Calculated properties

With r2SCAN+rVV10, we obtain for BiCuP2Se6 [R-3] a √⟨u_c²⟩ of Se at 298 K of 0.185 Å and a square root of the mean-square displacement (MSD) of Se along an axis normal to c at 298 K of 0.121 Å. With r2SCAN+rVV10, we obtain for AgCuCdSiTe4 [I-4] a √⟨u_c²⟩ of Si at 298 K of 0.107 Å, a square root of the mean-square displacement (MSD) of Si along an axis normal to c at 298 K of 0.109 Å, a √⟨u_c²⟩ of Te at 298 K of 0.121 Å and a square root of the mean-square displacement (MSD) of Te along an axis normal to c at 298 K of 0.121 Å. With r2SCAN+rVV10, we obtain for BaTeF [C2/m] a root-mean-square displacement of fluorine atoms along a at 298 K of 0.120 Å, a root mean square displacement (RMSD) of F along the crystallographic b axis at 298 K of 0.122 Å and a √⟨u_c²⟩ of F at 298 K of 0.129 Å. With r2SCAN+U, we obtain for GdTi2O5 [Pbam] a root-mean-square displacement of oxygen atoms along a at 298 K of 0.091 Å, a root mean square displacement (RMSD) of O along the crystallographic b axis at 298 K of 0.086 Å and a √⟨u_c²⟩ of O at 298 K of 0.075 Å. With r2SCAN meta-GGA, we obtain for cesium hexafluorostannate(IV) [P-3m1] a √⟨u_c²⟩ of Cs at 298 K of 0.152 Å, a square root of the mean-square displacement (MSD) of Cs along an axis normal to c at 298 K of 0.137 Å, a √⟨u_c²⟩ of Sn at 298 K of 0.126 Å, a square root of the mean-square displacement (MSD) of Sn along an axis normal to c at 298 K of 0.113 Å, a √⟨u_c²⟩ of F at 298 K of 0.170 Å and a square root of the mean-square displacement (MSD) of F along an axis normal to c at 298 K of 0.159 Å. Calculations on Tm2Cu(SO4)2(TeO3)2 [P-1] with r2SCAN meta-GGA yield a root-mean-square displacement of thulium atoms along a at 298 K of 0.076 Å, a root mean square displacement (RMSD) of Tm along the crystallographic b axis at 298 K of 0.076 Å, a √⟨u_c²⟩ of Tm at 298 K of 0.079 Å, a root-mean-square displacement of copper atoms along a at 298 K of 0.072 Å, a root mean square displacement (RMSD) of Cu along the crystallographic b axis at 298 K of 0.094 Å and a √⟨u_c²⟩ of Cu at 298 K of 0.088 Å. Calculations on Ca5Cr3O12Cl [P63] with r2SCAN+U yield a √⟨u_c²⟩ of O at 298 K of 0.104 Å and a square root of the mean-square displacement (MSD) of O along an axis normal to c at 298 K of 0.118 Å. With r2SCAN meta-GGA, we obtain for chalcopyrite copper indium selenide [I-42d] a √⟨u_c²⟩ of Cu at 298 K of 0.133 Å, a square root of the mean-square displacement (MSD) of Cu along an axis normal to c at 298 K of 0.139 Å, a √⟨u_c²⟩ of In at 298 K of 0.110 Å, a square root of the mean-square displacement (MSD) of In along an axis normal to c at 298 K of 0.111 Å, a √⟨u_c²⟩ of Se at 298 K of 0.106 Å and a square root of the mean-square displacement (MSD) of Se along an axis normal to c at 298 K of 0.105 Å.